At the optB86b-vdW level, InPbRu (space group No. 74) (remark: doubtful: it includes the strain energy of another functional's geometry) shows a formation energy referenced to the P4/mmm phases of RuIn2 and RuPb2 of 21.02 meV/atom.